PBEsol on rescaled r²SCAN geometries gives Cl trapped at a vacancy of Si in ZrSi2 (Cmcm) (the lowest of the inequivalent Si sites) (remark: not checked against measurements; includes the vacancy's move to another kind of site) a log10 of the vacancies per host atom needed to trap half of the Cl (100 °C) of -51.7, a log10 of the vacancies per host atom needed to trap half of the Cl (400 °C) of -28.7 and a log10 of the vacancies per host atom needed to trap half of the Cl (800 °C) of -18.1.

rev-vdW-DF2 predicts that OH on the (211) surface of iridium precovered with 9.1 CO species per nm² (in-plane cell area 1.09 nm²) has a shortest bond from adsorbate O to surface Ir of 1.93 Å and a O-H bond length within the adsorbate of 0.98 Å.

r2SCAN predicts that an extra N atom in amorphous Ru72B28 (in one cell, at the most stable site, with nearby atoms Ru 1.95, Ru 1.99, Ru 1.99, Ru 2.02, Ru 2.15 Å away, without zero-point energy) (remark: not checked against measurements; a most stable site has a host atom moved to another place, and a lower one may have been missed; a learned potential made the glass) has a solution energy at the most stable site (per atom, from N2 gas) of 0.18 eV.

r2SCAN predicts that an O atom (bonded to 2 Ga; 3.71 Å from the defect) at an O vacancy holding one H (charge +1; as H on metal; the missing O was bonded to 3 Ga; nearest metals Ga at 1.7 Å, Ga at 2.1 Å, Ga at 2.3 Å, Ga at 3.3 Å and Ga at 3.3 Å) in amorphous Ga2O3 (remark: such values missed their lab check; a learned potential made the glass) has a quadrupole coupling C_Q of ¹⁷O of 5.93 MHz and a field-gradient asymmetry η of 0.73.

r2SCAN predicts that a Sn–Zn defect pair (Sn(In)–Zn(Ga)) in InGaZnO4 (P2/m) (ordered-cation cell, In site, coordination number 6 (O), d_avg = 2.19 Å, M = 1 μB (q = +1), M = 0 μB (q = 0)) (remark: one charge would lose its carrier to a band) has a mass-weighted displacement ΔQ between the charge states (+1/0) of 0.93 amu^½ Å and a largest displacement of an atom between the charge states (+1/0) of 0.05 Å.

HSE06-D3(BJ)//r²SCAN+rVV10 predicts that the reaction O-Zr(NMe2)3* + H2O → O-Zr(NMe2)2(OH)* + HNMe2 (co-reactant's ligand exchange; following O-H* + Zr(NMe2)4 → O-Zr(NMe2)3* + HNMe2; the grafted Zr is bonded to two O and one OH of the surface) on non-crystalline Ta2O5 with 4.7 surface OH per nm² (A = 1.27 nm² per surface cell) (remark: not checked against measurements; one patch of a glass that a learned potential made; other bonds change too; the reference surface relaxed to a lower form; the starting fragment isn't quite the equation's) has a reaction energy (from the separated reactants to the separated products) of -0.85 eV, a reaction energy (from the separated reactants to the adsorbed products, before desorption) of -1.67 eV and a desorption energy of the gaseous product of 0.83 eV.

r2SCAN gives a Ga atom (bonded to 5 O; to 4 O without the defect; 2.52 Å from the defect) at interstitial H (charge -1; as a hydroxyl; nearest metals Ga at 2.3 Å, Ga at 2.5 Å, Ga at 2.5 Å, Ga at 2.6 Å and Ga at 2.7 Å) in a-In–Ga–Zn–O with cation ratio In:Ga:Zn = 1:4:1 (remark: not checked against measurements; a learned potential made the glass; it may ionize in a larger cell; metals trap two of the electrons, and in HSE06 such forms are almost never as stable as charge +1; without the cell's charged background, about 0.2 eV higher per unit of positive charge; with the core hole its sign may differ) an initial-state Ga 1s binding-energy shift (relative to its element's mean in the defect-free film) of 0.49 eV and an initial-state Ga 1s binding-energy shift (relative to the same atom without the defect) of -0.06 eV.

RPBE-D3//r²SCAN+rVV10 predicts that SiMe3(NHSiMe3) adsorbed on fluorinated anatase TiO2(101), with 5.2 terminal F and 5.2 bridging F per nm² (non-dissociative adsorption, θ = 0.86 nm⁻²) (remark: not checked against measurements; the gap nearly closes, so it's sensitive to the cell and method) has an adsorption energy (negative if bound) of -0.77 eV.

rev-vdW-DF2 gives SiH2Cl2 adsorbed on the CH3O-precovered Si-terminated NbSi2(10-12) surface (7.8 CH3O/nm²) (in-plane cell area 1.53 nm²) (remark: the surface itself rearranges; an adsorbed state may be short-lived; it may split as it lands) a net Bader charge on the adsorbate of 0.00 e, a work function change on adsorption of -0.06 eV and a highest harmonic wavenumber of the adsorbate of 2214 cm-1.

ωB97M-V/SMD//B3LYP-D4 predicts that H3PO4-mediated Si–O bond scission in the SiGe model cluster SiH2(GeH3)-OH in water (1 M etchant, +3 explicit H2O, direct reaction, no adduct formed) (remark: this method missed its lab check) has a Gibbs energy of the reactant complex relative to the separated reactants (25 °C) of 24.0 kJ/mol, a Gibbs energy of the transition state relative to the separated reactants (Si-O forms, Si-O breaks and 3 H transfers, 25 °C) of 67.4 kJ/mol and a Gibbs energy of the product complex relative to the separated reactants (25 °C) of 9.4 kJ/mol.

r2SCAN gives a Si–Ti defect pair (Si(Hf)–Ti(Hf)) in HfSiO4 (I4_1/amd) (net charge 0 e) (remark: such values missed their lab check; the frozen core may make Si's shifts 10 to 20% too large) an initial-state Si 2p binding-energy shift from the perfect crystal (one atom 2.0 Å from the defect's centre) of 2.64 eV, an initial-state Si 2p binding-energy shift from the perfect crystal (one atom 3.5 Å from the defect's centre) of 0.54 eV and an initial-state Si 2p binding-energy shift from the perfect crystal (one atom 4.0 Å from the defect's centre) of 0.41 eV.

LAK on r²SCAN geometries gives an O atom (bonded to 3 In and 1 Ga; 3.91 Å from the defect) at an O vacancy (charge +2; the missing O was bonded to 3 In and 1 Ga; nearest metals Ga at 2.3 Å, In at 2.3 Å, In at 2.4 Å, In at 2.7 Å and Ga at 2.9 Å) in amorphous InGaO_x (In/Ga = 1/2) (remark: such values missed their lab check; a learned potential made the glass) a quadrupole coupling C_Q of ¹⁷O of -2.92 MHz.

r2SCAN gives a Zn atom (bonded to 5 O; 4.00 Å from the defect) at an O vacancy holding one H (charge +1; as H on metal; the missing O was bonded to 1 In and 2 Ga; nearest metals Ga at 1.9 Å, Ga at 2.2 Å, In at 2.8 Å, In at 3.4 Å and In at 3.5 Å) in amorphous In-Ga-Zn oxide (In:Ga:Zn = 3:1:1) (remark: such values missed their lab check; a learned potential made the glass) a quadrupole coupling C_Q of ⁶⁷Zn of -18.0 MHz and a field-gradient asymmetry η of 0.26.

r2SCAN gives an O atom (bonded to 2 In and 2 Zn; to 3 In and 1 Zn without the defect; 2.80 Å from the defect) at interstitial H (charge -1; as a hydroxyl; nearest metals Ga at 2.3 Å, Zn at 2.6 Å, In at 2.7 Å, Ga at 2.7 Å and Ga at 3.0 Å) in a-In–Ga–Zn–O with cation ratio In:Ga:Zn = 3:2:1 (remark: not checked against measurements; a learned potential made the glass; it may ionize in a larger cell; metals trap two of the electrons, and in HSE06 such forms are almost never as stable as charge +1; without the cell's charged background, about 0.2 eV higher per unit of positive charge; with the core hole its sign may differ) an initial-state O 1s binding-energy shift (relative to its element's mean in the defect-free film) of -0.50 eV and an initial-state O 1s binding-energy shift (relative to the same atom without the defect) of -0.89 eV.

DD-r²SCAN + one-dimensional multiphonon theory with HSE06 coupling gives a substitutional Ni impurity at the Sn site (Ni(Sn)) in rutile SnO2 (total magnetization (μB): 1 for q = +1, 0 for q = 0) (remark: a lower electronic state was found; near or past the s-wave limit, so it only shows fast capture; such values missed their lab check badly, and real capture can be far faster) a direct multiphonon capture cross-section at 300 K (hole capture at charge 0) of 6e-14 cm².

optB86b-vdW on r²SCAN geometries gives Zr impurity in Mo3Si (Pm-3n) (chemical potentials bounded by the elemental phases or spontaneous vacancy formation, competing compounds not considered) (remark: the same calculation in r2SCAN missed its lab check) an equilibrium activation energy of diffusion by Mo vacancies, from its most stable site (Mo-rich) of 5.04 eV and an equilibrium activation energy of diffusion by Mo vacancies, from its most stable site (Si-rich) of 4.63 eV.

r2SCAN gives polar Pca2₁ HfO2 containing Y on 6.25% of cation sites together with compensating O-site vacancies on 1.56% of O sites ((111) film, ε_xx = ε_yy = +3%, single SQS cell (Hf30Y2O63), lowest unconstrained switching pathway found, 32 f.u. switched) (remark: not checked against measurements) a switching barrier of 19.0 meV per formula unit.

RPBE on rescaled r²SCAN geometries gives one additional Ar atom incorporated in an amorphous Ti35Al15N50 matrix (in one cell, at the most stable site, with nearby atoms Ti 2.44, Al 2.70, N 2.70, N 2.76, Ti 2.89, Ti 3.03 Å away, without zero-point energy) (remark: not checked against measurements; the glass itself settled at a site, which makes this unsure; a most stable site has a host atom moved to another place, and a lower one may have been missed; a learned potential made the glass) a solution energy at the most stable site (per atom, from Ar gas) of 2.91 eV.

r²SCAN on HSE06 geometries predicts that a Zr–O defect pair (Zr(Hf)–O(i)) in HfO2 (Pca2_1) (charge -1, spin 1/2, about C1 symmetry, nucleus: O with 3 Hf at 2.03 to 2.18 Å, 2.37 Å from the atom with the most spin) (remark: this charge is never the stable one; the electron may be partly the host's own; in a test radical the isotropic part was over 25% off the all-electron value) has an isotropic ¹⁷O hyperfine coupling a of -4.73 MHz and an axial ¹⁷O hyperfine coupling b (A∥ = a + 2b) of -3.58 MHz.

ωB97M-V/SMD//B3LYP-D4 with no outer waters predicts that aqueous [WO2(C2HO4)(C2O4)(OH)]²⁻ (distorted octahedral, singlet, ligand bound by 3 carboxyl O, protonated at carboxyl O; ligand, in any protonation state: oxalate) has an intrinsic atomic orbital charge on W of 2.04 e, an intrinsic atomic orbital charge on the C2O4 ligand of -1.39 e, an intrinsic atomic orbital charge on the C2HO4 ligand of -0.74 e, a mean intrinsic atomic orbital charge per oxo ligand of -0.73 e, an intrinsic atomic orbital charge on the hydroxide ligand of -0.44 e and an intrinsic atomic orbital charge on the most positive H of 0.433 e.

r²SCAN+rVV10 gives a cell of 16 MgO formula units in the NaCl structure with 2 Zn substituting for Mg (single quasi-random supercell, zero stress) (remark: not checked against measurements) an energy relative to 0.875 rock-salt MgO + 0.125 wurtzite ZnO of 16.8 meV per formula unit.

PBE0-D3(BJ)/SMD//B3LYP-D4 with no outer waters predicts that the aqueous conversion of [CuF4(H2O)2]⁻ (octahedral, triplet) to [CuF4]⁻ (square planar, singlet) (atom balance closed with H2O(liq)) (remark: not checked against measurements) has a standard Gibbs energy change at 25 °C of -10.0 kJ/mol.

r2SCAN gives a Zn atom (bonded to 5 O; 3.99 Å from the defect) at an O vacancy (charge +2; the missing O was bonded to 4 Zn; nearest metals Zn at 2.0 Å, Zn at 2.1 Å, Zn at 2.1 Å, Zn at 2.3 Å and Ga at 3.3 Å) in a-In–Ga–Zn–O with cation ratio In:Ga:Zn = 5:1:6 (remark: such values missed their lab check; a learned potential made the glass; the sign means little, as η is near 1) a quadrupole coupling C_Q of ⁶⁷Zn of -20.1 MHz and a field-gradient asymmetry η of 0.91.

HSE06 on r²SCAN geometries gives an In atom (bonded to 6 O; to 5 O without the defect; 3.55 Å from the defect) at an O vacancy (charge 0; the missing O was bonded to 5 Zn; nearest metals Zn at 1.7 Å, Zn at 1.8 Å, Zn at 2.0 Å, Zn at 2.1 Å and Zn at 2.5 Å) in amorphous InZnO_x (In/Zn = 1/2) (remark: such values missed their lab check, which had only other elements; a learned potential made the glass; it may ionize in a larger cell) a quadrupole coupling C_Q of ¹¹⁵In of 115 MHz.

r²SCAN+rVV10 predicts that the etch step (*C)2(*CH)CH + HCl(g) → (*C)2CHCl + *CH2 (HCl breaking the C-C dimer bond) on diamond(100)-(2×1) with 1 H per dimer carbon (2 per dimer) (simulation cell of 1.01 nm²) (remark: this method missed its lab check on barriers; a higher saddle may lie on the way; the saddle covers only a later part of the step; the saddle covers only part of the step) has a reverse barrier of 0.36 eV.

HSE06 gives F on Ge's site in zinc-blende GeSi (F-43m) (remark: unreliable, as a larger cell changes the relaxation energy greatly) a relaxation energy (electron capture at charge 0) of 0.51 eV.

rev-vdW-DF2//r²SCAN+rVV10 gives the reaction O(surface) + 2 HF(g) → 2 F(surface) + H2O(g) on rearranged fluorinated wurtzite ZnO(10-10) with surface F, after 4.5 O/nm² are each replaced by 2 F (surface area of 1.34 nm² per cell) (remark: not checked against measurements; a rebuilt layer, which a real surface needn't reach) a mean reaction energy (from zero up to this coverage) of -0.83 eV.

r²SCAN+rVV10 predicts that initially bare Au(100), after adsorbing 11.9 F per nm² (1.34 nm² cell) (remark: a rebuilt layer, which a real surface needn't reach; from a provisional projection) has a mean ICOHP of the intact back bonds to Au before the modification (surface Au bonded to 1 F of the added atoms) of -0.69 eV and a mean ICOHP of the intact back bonds to Au after the modification (surface Au bonded to 1 F of the added atoms) of -0.71 eV.

r²SCAN+rVV10 gives the band of the symmetric Hf-N stretch of N bonded to two C and Hf (mixed with the rock of CH3 bonded to N; symmetric N-C stretch of CH3 bonded to N; one mode per cell) at the reacting site after the step Ge-H* + Hf(NMe2)4 → Ge-Hf(NMe2)3* + HNMe2 on 2×1-reconstructed (100) face of germanium with one hydrogen atom chemisorbed on every dimer atom (in-plane cell area of 1.3 nm²) (remark: not checked against measurements; the product may have lower forms) an infrared intensity (per cell, field normal to the surface) of 2.6 km/mol.

r2SCAN predicts that a C–Mo defect pair (C(S)–Mo(W)) in 2H-WS2 (2H polytype, at the measured lattice, charge 0, Cs symmetry, local vibrational mode: the 4th highest of 5, mostly of atoms other than the defect's C, in a phonon gap) has a share of the mode's kinetic energy (on a Mo 2.02 Å from the defect's C) of 0.41, a share of the mode's kinetic energy (on a W 2.01 Å from the defect's C) of 0.10, a share of the mode's kinetic energy (on a nearby W) of 0.09, a share of the mode's kinetic energy (on a nearby S) of 0.07 and a share of the mode's kinetic energy (on a W 2.02 Å from the defect's C) of 0.04.

RPBE on rescaled r²SCAN geometries predicts that a free-standing 3.03 nm thick (10-10) film of WC (P-6m2) (24 atomic layers, unlike faces with the top one C-terminated, 300 K, current along [0001]) (remark: not checked against measurements; functionals differ widely on its moments) has a ballistic conductance per width of 15.1 G₀/nm, a ballistic conductance per cross-sectional area of 0.384 ×10¹⁵ S/m², a ratio to the bulk's ballistic conductance per area of 1.68, a ratio to the bulk's conductivity (at the same constant relaxation time) of 1.39 and a share of the ballistic conductance in the better-conducting spin channel of 50 %.

HSE06 on r²SCAN geometries gives an In atom (neighbours O at 2.13, 2.15, 2.17 and 2.32 Å; H at 2.22 Å; nearest metal Zn at 2.79 Å; 2.15 Å from the defect) with the most spin in its sphere at an O vacancy holding one H (charge 0; as H on metal; the missing O was bonded to 2 In and 1 Zn; nearest metals Zn at 2.0 Å, In at 2.1 Å, In at 2.6 Å, Zn at 2.8 Å and Zn at 3.0 Å) in amorphous InZnO_x (In/Zn = 1/5) (remark: not checked against measurements; a learned potential made the glass; it may ionize in a larger cell; this method's Ga and In couplings were 30 to 70% too small in two measured radicals; the isotropic part lacks core polarization; this form is never the stable one in HSE06) an isotropic ¹¹⁵In hyperfine coupling of 2735 MHz, a principal ¹¹⁵In hyperfine value (smallest in size) of 2658 MHz, a principal ¹¹⁵In hyperfine value (middle in size) of 2661 MHz and a principal ¹¹⁵In hyperfine value (largest in size) of 2887 MHz.